Calculated properties

Mn on Hf's site in HfZrO4 (Pc) (polar orthorhombic phase, Hf and Zr in alternate (001) planes, charge -2, spin 5/2, about C1 symmetry, nucleus: O with 1 Hf at 2.08 Å, 2 Zr at 2.11 to 2.20 Å and 1 Mn at 2.34 Å, 2.34 Å from the atom with the most spin) was studied in r2SCAN on HSE06 geometries (remark: in a test radical the isotropic part was over 25% off the all-electron value), where its isotropic ¹⁷O HFCC equals -6.87 MHz and its anisotropic part b of the ¹⁷O hyperfine interaction (A∥ = a<sub>iso</sub> + 2b) equals -1.27 MHz.
the reaction Rh(acac)3* → Rh(CH3C(O)CHC(CH2)O)(acac)2* + H* on Rh(111) precovered with 3.2 C2H5 per nm² (1.57 nm² cell, acac: acetylacetonate) was studied in optB88-vdW//rev-vdW-DF2 (remark: the same calculation in rev-vdW-DF2 missed its lab check on clean surfaces' barriers), where its activation barrier relative to the adsorbed reactant equals 0.63 eV and its E<sub>TS</sub>(covered) − E<sub>TS</sub>(clean), both relative to the gas phase equals 0.78 eV.
The C<sub>O</sub>–C<sub>O</sub> pair in alpha-alumina (No. 167) (charge 0, spin 1, about C1 symmetry) was studied in r2SCAN on HSE06 geometries, where its integrated spin density summed over all Al sites equals 0.44 electrons, its integrated spin density summed over all C sites equals 1.29 electrons and its integrated spin density summed over all O sites equals 0.27 electrons.
The band of the antisymmetric N-C stretch of CH3 bonded to N (mixed with the rock of CH3 bonded to N; the 2nd highest in wavenumber of 3 such; one mode per cell) at the reacting site after the step Ti(NMe2)4 → Ti(NMe2)3* + NMe2* on Ir(111) (clean) (1.0 nm² cell) was studied in r2SCAN+rVV10 (remark: such values missed their lab check in r2SCAN+rVV10; the product may have lower forms), where its harm. freq. equals 1132 cm⁻¹.
A C atom (in C5H7O2; bonded to H and 2 C) of reacted acetylacetone (enol) (split into C5H7O2 (on In) and H (on O)) on fluorinated bixbyite In<sub>2</sub>O<sub>3</sub>(111) surface (3.4 bridging F/nm²) (coverage 0.56 per nm²) was studied in r2SCAN ΔSCF on r2SCAN+rVV10 geometries (remark: its lab check passed, but had no case like this; other products may be lower), where its E<sub>B</sub>(C 1s) (adsorbate-free surface E<sub>vac</sub> = 0, calibrated to one experimental line) equals 289.55 eV.
Within r2SCAN ΔSCF on r2SCAN+rVV10 geometries, an F atom (in C5H2F6O2; bonded to C; one of 6 alike) of reacted hexafluoroacetylacetone (enol) (turned into C6H5F6O2 (with CH3 from the slab, on Si)) on silylated SiO<sub>2</sub> (α-cristobalite, (101) face) with 2.4 –OSi(CH₃)₃ and 2.4 residual OH per nm² (coverage 0.61 per nm²) (remark: not checked against measurements; one of several forms of this termination; other products may be lower) is found to have a F 1s chemical shift relative to F bonded to C in gas-phase Hhfac, mean over 6 alike atoms of -1.47 eV, an initial-state part of the F 1s shift (relative to F bonded to C in gaseous Hhfac, a mean over 6 such atoms) of -1.08 eV and a final-state (screening) part of the F 1s shift (relative to F bonded to C in gaseous Hhfac, a mean over 6 such atoms) of -0.39 eV.
Within r2SCAN+rVV10//rev-vdW-DF2, the dissociation of adsorbed Ta(HCl)NCl<sub>3</sub> to adsorbed TaNCl<sub>3</sub> and HCl on N-terminated ε-TaN(10-11) (remark: the same calculation in rev-vdW-DF2 missed its lab check; a reactant or product has no intact minimum) is found to have an activation barrier relative to the adsorbed reactant of 0.16 eV.
Within r²SCAN, Na migration by the vacancy mechanism in RuSi (Pm-3m) (on Ru's site, paired with a vacancy of Ru) (remark: not checked against measurements) is found to have a binding energy of the solute–vacancy pair (positive values mean binding) of 0.26 eV.
The reaction O-H* + ZnEt2 → O-ZnEt* + C2H6 (first ligand exchange) on Ge(100)-(2×1), with one OH and one H on each dimer, and every OH on the same side of the row (1.28 nm² cell) was studied in r2SCAN+rVV10 (remark: this method missed its lab check on barriers), where its barrier height referenced to the adsorbed state equals 0.71 eV, its transition state energy with respect to the isolated reactants equals -0.12 eV, its activation energy of the reverse reaction starting from the adsorbed products equals 1.54 eV and its energetic span δE, max(E<sub>j</sub> − E<sub>i</sub>) with state j after state i, desorption included equals 0.71 eV.
Within r²SCAN, near-interface V_Ge in a SiO<sub>2</sub>/Si<sub>0.75</sub>Ge<sub>0.25</sub>(110) stack (Si<sub>0.75</sub>Ge<sub>0.25</sub> strained to the Si lattice) (2.8 Å into the Si0.75Ge0.25 from interface 1, at a site bonded to 4 Si) (remark: one site in one model; one charge is only metastable; the defect moves or rebonds away from this site; includes a wider rearrangement of the stack; not converged with the cell's size; the same calculation in HSE06 missed its lab check) is found to have a thermodynamic charge-state transition energy (+2/0) from the valence band top of Si<sub>0.75</sub>Ge<sub>0.25</sub> of -0.31 eV.
wurtzite CdS (P63mc) with Ga on 2.78% of the Cd sites (5.5×10²⁰ cm⁻³) (periodic array of neutral dopants, at the undoped r2SCAN+rVV10 lattice, no spin-orbit coupling) was studied in LAK on r2SCAN geometries (remark: the same calculation in HSE06 missed its lab check), where its optical effective mass for E ∥ c (pure host, rigid bands, equal electron count) equals 0.364 m₀ and its m<sub>opt</sub>,⊥c (undoped host, RBA, matched electron concentration) equals 0.393 m₀.
Within DD-r2SCAN, the N<sub>i</sub>–In<sub>Ga</sub> pair in wurtzite gallium nitride (net spin 2 μB at charge +1 and 1 μB at charge 0, in a metastable form at charge 0) (remark: the pair isn't bound at some charges; such values missed their lab check) is found to have a relaxation energy in charge state +1, from the equilibrium geometry of charge state 0 of 1.17 eV, a Huang-Rhys parameter for charge state +1, from the relaxed geometry of charge state 0 of 37, an effective mode energy in charge state +1, one-dimensional +1/0 configuration coordinate of 29 meV, a relaxation energy in charge state 0, from the equilibrium geometry of charge state +1 of 0.89 eV, a Huang-Rhys parameter for charge state 0, from the relaxed geometry of charge state +1 of 22 and an effective mode energy in charge state 0, one-dimensional +1/0 configuration coordinate of 37 meV.
The H<sub>i</sub>–C<sub>O</sub> pair in beta-gallium oxide (on the O site with 3 Ga neighbours at a mean 1.91 Å, net spin 1 μB at charge 0 and 0 μB at charge -1) was studied in r²SCAN (remark: one charge is never the lowest (negative U); such barriers missed their lab check, and real ones can be far lower), where its classical barrier for electron capture at charge state 0 (configuration-coordinate diagram) equals 0.02 eV and its activation barrier for capture of an electron at charge 0, Marcus model equals 0.02 eV.
S hopping between interstitial positions in molybdenum disilicide (No. 139) (in the fastest direction, within the (001) plane, under 1 bar each of H2S and H2, as if the solution stayed dilute and no compound formed) was studied in RPBE + harmonic transition-state theory on rescaled r2SCAN geometries and vibrations (remark: not checked against measurements), where its log₁₀[Φ/(atoms m⁻¹ s⁻¹)] at 100 °C equals -81.2, its log₁₀[Φ/(atoms m⁻¹ s⁻¹)] at 400 °C equals -36.3 and its log₁₀[Φ/(atoms m⁻¹ s⁻¹)] at 800 °C equals -15.4.
the sublimation 1/2 Pt2(CO)2Cl4(s) → PtCCl2O(g) (molecular crystal, space group P42/m, 2 formula units per primitive cell) was studied in PBE0-D4//rev-vdW-DF2 (remark: the same calculation in rev-vdW-DF2 missed its lab check on differences between like compounds), where its magnitude of the static lattice energy (vibrations neglected) equals 173.1 kJ mol⁻¹ and its molar enthalpy of sublimation at T = 298 K equals 167.6 kJ mol⁻¹.
the gas-phase ligand exchange TaH3Cp2 + SiH2Cl2 → TaH2Cp2Cl + SiH3Cl was studied in ωB97M-V//ωB97X-D3(BJ), where its Eckart transmission coefficient for the highest-energy transition state at 100 °C equals 1, its Eckart transmission coefficient for the highest-energy transition state at 200 °C equals 1, its Eckart transmission coefficient for the highest-energy transition state at 300 °C equals 1 and its Eckart transmission coefficient for the highest-energy transition state at 400 °C equals 1.
Within PBEsol ΔSCF on r2SCAN+rVV10 geometries, an O atom (bonded to H and C, and to Pd of the surface) of intact adsorbed iPrOH on Pd(111) (clean surface) (coverage 0.95 per nm²) (remark: not checked against measurements) is found to have a core-level O 1s binding-energy shift (relative to O bonded to H and C in gaseous iPrOH, after adding the adsorbate-free surface's work function) of -0.86 eV.
The V<sub>As</sub>–B<sub>Ga</sub> pair in zinc blende gallium arsenide (No. 216) (charge 0, spin 1/2, about Cs symmetry, nucleus: As with 4 Ga at 2.44 to 2.50 Å, 6.59 Å from the atom with the most spin, mean of 2 alike) was studied in HSE06 (remark: this charge is never the stable one; the isotropic part lacks core polarization; in a test radical the isotropic part was over 25% off the all-electron value), where its principal HFCC A(⁷⁵As), smallest in magnitude equals 44.2 MHz, its intermediate-magnitude principal value of the ⁷⁵As hyperfine tensor equals 44.7 MHz and its ⁷⁵As principal hyperfine coupling constant of largest magnitude equals 49.4 MHz.
The O<sub>i</sub>–Nb<sub>Hf</sub> pair in monoclinic hafnium oxide (No. 14) (charge -1) was studied in r²SCAN (remark: such values missed their lab check, which had only other elements; the frozen core may make Hf's shifts 10 to 20% too large), where its initial-state shift in Hf 4f core-electron binding energy (ΔCEBE) from its perfect-crystal value, for a single atom 2.6 Å from the defect center equals -0.20 eV and its initial-state shift in Hf 4f core-electron binding energy (ΔCEBE) from its perfect-crystal value, for a single atom 2.7 Å from the defect center equals 0.15 eV.
The reaction SiCl3* → SiCl2* + Cl* (decomposition of an adsorbed fragment; the group's Cl moves to a surface Si atom that is two bonds from its site, and its Si atom bonds to a surface Si atom that is bonded to its site) at two neighbouring rebonded atoms at a step's foot (Si-SiCl3 and Si-Cl) on 2×1-reconstructed Si(001) with rebonded SB steps and no spectator adsorbates (4.73 nm² cell) was studied in r2SCAN+rVV10 (remark: a bare dimer is flat rather than buckled in some state; its electronic state is in doubt; the steps were kept buckled, though a level form with spins is lower in some methods), where its new Cl-Si bond length in the product equals 2.08 Å and its Si-Si internuclear distance across the new bond in the optimized product structure equals 2.33 Å.
Within RPBE, a single Nb adatom on TiN(111), with a full layer of O in the places of the next N (remark: the same calculation in r2SCAN+rVV10 missed its lab check on barriers; an idealized termination) is found to have a lowest hopping diffusion barrier of 1.532 eV.
The reaction Si-CH3 + HBr → Si-Br + CH4 of one molecule with one Si-CH3 bond in hydrogenated amorphous silicon carbide (SiC:H) with 42% H (modelled as Si40C44H60) (at one 1.89 Å bond picked as typical, with the attacked Si bonded to 3 C and 1 Si, and the leaving C to 3 H and 1 Si at angles of 107°, 107° and 119° to the bond, with the molecule beside it, before it reacts) was studied in r2SCAN+rVV10 (remark: the glass is a bond-switching model), where its attacked-Si Bader charge equals 2.01 e, its Bader charge of the leaving carbon equals -0.69 e, its net Bader charge on the reacting molecule's Br equals -0.21 e and its atoms-in-molecules (AIM) net charge of the transferred hydrogen equals 0.18 e.
CdTe (F-43m) with Al on 6.25% of the Cd sites (9.0×10²⁰ cm⁻³) (periodic array of neutral dopants, at the undoped r2SCAN+rVV10 lattice, no spin-orbit coupling) was studied in TASK on r2SCAN geometries (remark: not checked against measurements; the sampled k-points may miss some valleys), where its Fermi energy E<sub>F</sub> above the conduction-band minimum (CBM) equals 1.002 eV.
Within transition-state theory on r2SCAN+rVV10 with PBEsol's prefactor, a single Al atom adsorbed at a close-packed step of V(110) (remark: this method missed its lab check on barriers; the program warned about an electronic state; the prefactor is assumed, and may be tenfold off) is found to have an interlayer mass-transport rate per path, exchange mechanism, downward, at 25 °C of 2.6e+08 s⁻¹, an interlayer mass-transport rate per path, exchange mechanism, downward, at 100 °C of 1.7e+09 s⁻¹, an interlayer mass-transport rate per path, exchange mechanism, downward, at 250 °C of 1.4e+10 s⁻¹ and an interlayer mass-transport rate per path, exchange mechanism, downward, at 400 °C of 4.4e+10 s⁻¹.